First-principles data

[DFT-r2SCAN] Li4NCl [R-3m] (remark: without LO-TO splitting): maximum zone-center phonon frequency (no LO-TO splitting) = 621 cm⁻¹
[DFT-r2SCAN] LiTlMoO₄ [R3] (remark: without LO-TO splitting): maximum zone-center phonon frequency (no LO-TO splitting) = 929 cm⁻¹
[r2SCAN+D4] HfNI (hafnium nitride iodide) [P2₁/m] (remark: without LO-TO splitting): maximum zone-center phonon frequency (no LO-TO splitting) = 775 cm⁻¹
[r2SCAN+D4] Bi(TeO₃)F [P2₁] (remark: without LO-TO splitting): maximum zone-center phonon frequency (no LO-TO splitting) = 751 cm⁻¹